Calculated properties

According to r2SCAN+D3(BJ), BiS2 (space group C2/m) has a mean electron effective mass of 0.43 electron masses.
According to rev-vdW-DF2, a 2D form of ordered InTe0.5Se0.5 (space group P63mc) (1L nanosheet) has a mean electron effective mass of 0.17 electron masses.
According to r2SCAN+rVV10, SrPb2O2BrCl (space group P-1) has a mean electron effective mass of 0.54 electron masses.
At the GLLB-SC level, Mg2SiGeP2As2 (space group C2) shows a mean electron effective mass of 0.60 electron masses.